[rev-vdW-DF2//r²SCAN+rVV10] initially bare Ru(10-10), after adsorbing 4.4 O per nm², 0.92 nm² cell (remark: r2SCAN+rVV10 missed its lab check on level shifts; r2SCAN+rVV10's magnetism here may be an artefact): work function = 5.56 eV, change in work function from the unmodified surface = 0.55 eV